First-principles data

Formula	Case	Functional	in-plane film stress, averaged over the two in-plane directions (tensile > 0) [GPa]
P21/c Hf0.5Zr0.5O2 with 12.5% of the cations replaced by Ti	epitaxial constraint: polar phase (001), biaxial strain +2%, orientation of lowest energy for this phase, 1 SQS, Hf14Zr14Ti4O64	r²SCAN+rVV10	0.0